Calculated properties

- TiTa2Mo3 [P4/mmm], (110) surface, 9.0 Å film: EAM (force field) surface formation energy 2.01 J/m2
- orthorhombic CsBeBr3 [Cmc21], (010) surface plane, 7.1 Å thick: MACE-MPA-0 (machine-learned potential) surface formation energy 0.09 J/m2
- orthorhombic Ti3Sn, (010) surface plane, 10.4 Å thick: r²SCAN+D3(BJ) surface formation energy 2.06 J/m2
- rhombohedral MgPbS2 [R-3m], (11-20) surface plane, 5.8 Å thick: DFT (LDA) (remark: doubtful: it includes the strain energy of another functional's geometry) surface formation energy 0.90 J/m2
- rhombohedral Pd3AuSn6 [R-3m], (11-20) surface plane, 4.4 Å thick: DFT-HSE06 (remark: doubtful: it includes the strain energy of another functional's geometry) surface formation energy 0.70 J/m2
- hexagonal LaAgPb [P63mc], (11-20) surface plane, 4.9 Å thick: DFT-HSE06 (remark: doubtful: it includes the strain energy of another functional's geometry) surface formation energy 0.90 J/m2
- tetragonal PdAuSn [I4mm], (110) surface plane, 12.5 Å thick: DFT-PBEsol surface formation energy 0.64 J/m2
- monoclinic In3Se2S2 [C2/m], (001) surface plane, 13.3 Å thick: DFT-HSE06 (remark: doubtful: it includes the strain energy of another functional's geometry) surface formation energy 0.19 J/m2
- tetragonal Co2Cu5 [I4/mmm], (110) surface plane, 8.8 Å thick: MEAM (force field) surface formation energy 1.56 J/m2
- orthorhombic ordered In0.5Al0.5As0.5Sb0.5 [Pmmn], (100) surface plane, 17.5 Å thick: HISS (remark: doubtful: it includes the strain energy of another functional's geometry) surface formation energy 0.29 J/m2
- tetragonal HfNb2Ga2 [P4/mbm], (100) surface plane, 7.0 Å thick: DFT-PBEsol surface formation energy 2.69 J/m2
- hexagonal Sc4GaC2Bi [P-6m2], (11-20) surface plane, 8.4 Å thick: HISS (remark: doubtful: it includes the strain energy of another functional's geometry) surface formation energy 1.47 J/m2
- hexagonal Mg3RhAl3Si2 [P-62m], (10-10) surface plane, 11.6 Å thick: PET-MAD-S 1.6 (machine-learned potential) surface formation energy 1.13 J/m2
- monoclinic Y3Sc2InN6 [C2/m], (100) surface plane, 5.0 Å thick: DFT-r2SCAN surface formation energy 2.94 J/m2
- orthorhombic KAgF3 [Pnma], (100) surface plane, 12.3 Å thick: r²SCAN-L (remark: doubtful: it includes the strain energy of another functional's geometry) surface formation energy 0.30 J/m2
- rhombohedral BaPt3 [R-3m], (10-10) surface plane, 5.2 Å thick: DFT-PBEsol surface formation energy 1.40 J/m2
- Pd4Ag [R-3m], (10-11) surface, 9.5 Å film: EAM (force field) surface formation energy 1.60 J/m2
- tetragonal ordered Ga0.2Al0.8As0.8Sb0.2 [I-4m2], (100) surface plane, 6.1 Å thick: PET-MAD-S 1.6+D3(BJ) (machine-learned potential) surface formation energy 0.92 J/m2
- tetragonal MnFe2PdNi2 [P4mm], (110) surface plane, 5.5 Å thick: DFT-HSE06 (remark: doubtful: it includes the strain energy of another functional's geometry) surface formation energy 1.62 J/m2
- W4Ir5Zn [P4/mmm], (101) surface, 11.0 Å film: DFT-HSE06 (remark: doubtful: it includes the strain energy of another functional's geometry) surface formation energy 3.41 J/m2
- tetragonal W2Rh3Zn [P4/mmm], (110) surface plane, 7.8 Å thick: r²SCAN+SOC (remark: doubtful: it includes the strain energy of another functional's geometry) surface formation energy 2.83 J/m2
- trigonal ScAl2Si2 [P-3m1], (0001) surface plane, 12.3 Å thick: PET-OMAD-S (machine-learned potential) surface formation energy 0.99 J/m2
- Cs2NbCl4I2 [I4/mmm], (100) surface, 7.7 Å film: r²SCAN+SOC (remark: doubtful: it includes the strain energy of another functional's geometry) surface formation energy 0.10 J/m2
- orthorhombic Ba2SnBi2 [Immm], (001) surface plane, 15.3 Å thick: DFT-PBEsol surface formation energy 0.68 J/m2